First-principles data

We ran SG4 on ZrNa2Rb2S3Se [P1] and found that its mean high-frequency relative permittivity is 3.100 and its static refractive index n(0) averaged over directions is 1.761. We ran HISS on calcium titanate-type Al2MgO4 (under uniaxial strain of +0.75% in the [100] direction) and found that its computed direct band gap is 8.457 eV. When Tl3LiFr2Cl6 [Amm2] is calculated with DFT (PBEsol), the formation energy from the elements is -1.35 eV/atom. We ran rVV10 on ordered Hf0.25Zr0.75Br2 [R3m] (remark: without LO-TO splitting) and found that its highest optical phonon frequency at Γ is 253 cm⁻¹.